{"compound": "CdHg3Se3Te3Zn2", "space_group": "Cm, no. 8", "method": "optB88-vdW", "volume [Å³ per atom]": 30.2}
{"compound": "GeSSeSn", "space_group": "Pmmn, no. 59", "method": "MS0", "volume [Å³ per atom]": 23.1}